formula & case & method & remark & cross section for momentum transfer at an energy of 100 eV [Å²] & cross section for momentum transfer at an energy of 300 eV [Å²] \\
\hline
free pair of neutral rhenium and thallium atoms & lowest-lying state found, classical elastic scattering, repulsive part of the interaction, vs. relative kinetic energy & scalar-relativistic MP2 & not checked against measurements; less sure, as one determinant describes the pair poorly & 5.97 & 3.89 \\